Compound & Space group & System & Theory & Result \\
\hline
Rh2Y5O12 & C2/m, monoclinic & (100)-oriented surface, 2 Y termination above 2 O & r²SCAN & Δz of surface Y (positive away from the slab center) -0.30 Å \\
BeSiAsP & Cc & (010) surface, ending in SiAs over BeP & r²SCAN & Δz of surface Si (positive away from the slab center) -0.43 Å; Δz of surface As (positive away from the slab center) 0.12 Å \\
Ca2CoIrO6 & P21/c & (010) surface, ending in O over O, pattern: 1 of 2 that end so & r2SCAN+U & Δz of surface O (positive away from the slab center) -0.11 Å \\
Bi2NdO4Cl & P4/mmm, tetragonal & (114)-oriented surface, BiO2 termination above NdCl & r²SCAN & Δz of surface Bi (positive away from the slab center) 0.01 Å; Δz of surface O (positive away from the slab center) -0.10 Å \\
Sr3BaS4 & P4/mmm, tetragonal & (111)-oriented surface, half a plane of BaS termination above SrS & r2SCAN+rVV10 & Δz of surface Ba (positive away from the slab center) 0.19 Å; Δz of surface S (positive away from the slab center) 0.13 Å \\
LiZnPO4 & Pna21 & (010) surface, ending in O over LiZnPO2 & r²SCAN & Δz of surface O (positive away from the slab center) -0.34 Å \\
Sc2Ba3O6 & I4/mmm, tetragonal & (103)-oriented surface, Ba termination above 2 O & r²SCAN & Δz of surface Ba (positive away from the slab center) -0.34 Å \\
Ge & P43212 & (100) surface, ending in Ge over Ge, Ge and Ge & r²SCAN & Δz of surface Ge (positive away from the slab center) 0.49 Å \\
NbMnS5 & P2_1/m, monoclinic & (101)-oriented surface, S termination above S, S and S & r2SCAN+rVV10 & Δz of surface S (positive away from the slab center) 0.14 Å \\
CsYMo2O8 & P2/c & (10-1) surface, ending in half a plane of O over O & r²SCAN & Δz of surface O (positive away from the slab center) 0.27 Å \\
Al2GeSe & I-42d & (110) surface, ending in Al2GeSe over Al2GeSe & r²SCAN & Δz of surface Se (positive away from the slab center) 0.01 Å; Δz of surface Ge (positive away from the slab center) 0.44 Å \\
BaScPd2Ga2 & P-3m1 & (0001) surface, ending in half a plane of Ba over PdGa & r²SCAN & Δz of surface Ba (positive away from the slab center) -0.36 Å \\